{"compound": "Ni4ZnO5", "space_group": "Immm", "system": "(001) surface, 7.3 Å film", "method": "DFT-PBEsol", "remark": "not the ground state; doubtful", "work function Φ [eV]": 4.56}